First-principles data

baddeleyite-type hafnium oxide, Ru interstitial (Ru_i), spin-polarized, total moment 1 μB at charge state +3 and 2 μB at charge state +2 by HSE06 (remark: a lower electronic state was found; the spin is unsure; such values missed their lab check) → ΔE_rel at q = +3, initial geometry q = +2 1.42 eV, HR factor, q = +3, starting at the q = +2 geometry 40, effective harmonic phonon energy of the q = +3 potential energy curve in the +3/+2 configuration coordinate diagram 31 meV, ΔE_rel at q = +2, initial geometry q = +3 2.22 eV, HR factor, q = +2, starting at the q = +3 geometry 55, effective harmonic phonon energy of the q = +2 potential energy curve in the +3/+2 configuration coordinate diagram 37 meV